First-principles data

[optB88-vdW] PdNiGe2 in Pmn21, (100) surface, 14.3 Å film (remark: doubtful: it includes the strain energy of another functional's geometry): γ_surf = 1.37 J m-2
[rSCAN] Ge₂BiSb₃Te₈ in Pm, monoclinic, two-dimensional structure, 2L (remark: doubtful): VBM depth below vacuum = 5.31 eV
[SevenNet-0 (machine-learned potential)] BaSrZrTiO6 in Pmmm: volume per atom = 13.9 A^3/atom
[PET-MAD-S 1.6+D3(BJ) (machine-learned potential)] CaSrSbI in P4/mmm, tetragonal: volume per atom = 35.1 A^3/atom
[GGA-PBEsol] niningerite (magnesium monosulfide): calculated lowest direct bandgap = 3.699 eV
[r²SCAN] L12 PtFe₃ (111) surface, slab thickness = 8.6 Å: workfunction = 4.94 eV
[GGA-PBE] LuNi2B2C in I4/mmm, Fe substituting for Ni, 10% Fe: length of lattice vector a = 3.474 Å, cell length c = 10.54 Å, average distance from the impurity site to the 4 nearest atoms = 2.016 Å, volumetric strain based on volume per atom = -0.201 %
[PBE+D3] delta-gallium monoselenide, two-dimensional structure, 2L: E_vac − E_CBM = 3.85 eV [expt.: GaSe (phase not stated): electron affinity = 3.35 eV]